Simulation summary

1. HfSiC2 (P63mc), gallium incorporated on the silicon sublattice (Ga_{Si}), (0001) biaxial strain ε∥ = +0.8% (ordered-cell indexing), 1 of 8 sublattice sites: GGA-PBEsol a-axis length 3.369 angstrom, c 10.68 angstrom, mean dopant-site bond length (CN = 4) 2.088 angstrom, relative variation of the volume per atom 0.263 %
2. YSc2N3 (C2/m), S substituting for N (site 2 of 2), 1 in 15: GGA-PBEsol a-axis length 5.716 angstrom, length of lattice vector b 9.859 angstrom, c 3.288 angstrom, mean dopant-site bond length (CN = 6) 2.487 angstrom, relative variation of the volume per atom 2.925 %
3. titanium dioxide (TiO2) (P3121), hafnium incorporated on the titanium sublattice (Hf_{Ti}), substitution level 1/9: GGA-PBEsol a-axis length 5.766 angstrom, c 6.320 angstrom, mean dopant-site bond length (CN = 4) 1.934 angstrom, relative variation of the volume per atom 2.165 %
4. Bi2Sb4Se6Te3, sulfur incorporated on the selenium sublattice (S_{Se}) (next to 3 Sb) in a sheet, substitution level 1/12: GGA-PBE a-axis length 4.182 angstrom, length of lattice vector b 11.07 angstrom, vertical distance between the top and bottom atoms 7.292 angstrom, mean dopant-site bond length (CN = 3) 2.693 angstrom, change in the in-plane area per atom -0.364 %
5. RuCo5Al6 (P4/mmm): GGA-PBE a-axis length 4.078 angstrom, c 8.631 angstrom
6. Y4As2S3 (P-6m2), La substituting for Y (10-fold site), 1 in 12: GGA-PBEsol a-axis length 8.217 angstrom, c 3.853 angstrom, mean dopant-site bond length (CN = 2) 2.735 angstrom, relative variation of the volume per atom 1.292 %
7. In2SbBi (P21/m): GGA-PBEsol a-axis length 4.863 angstrom, length of lattice vector b 4.819 angstrom, c 9.644 angstrom, calculated density 8.235 g/cc, average nearest-neighbor distance 3.026 angstrom, β angle of the conventional unit cell 90.00 °
8. HfZr2N3 (C2/m): GGA-PBE a-axis length 14.12 angstrom, length of lattice vector b 3.232 angstrom, c 6.478 angstrom, calculated density 9.298 g/cc, average nearest-neighbor distance 2.265 angstrom, β angle of the conventional unit cell 103.2 °